Calculated properties

[DFT-PBEsol] BaCa3Sr4Cd8 (R3m) (remark: doubtful: the cell and its end members may not have kept one structure): E_mix (ref. BaSrCd2 and CaSrCd2, both R3m) = -1.642 meV atom⁻¹
[HISS] BaCaSr2Cd4 (Pm) (remark: doubtful: it includes the strain energy of another functional's geometry): E_mix (ref. BaSrCd2 and CaSrCd2, both R3m) = 3.591 meV atom⁻¹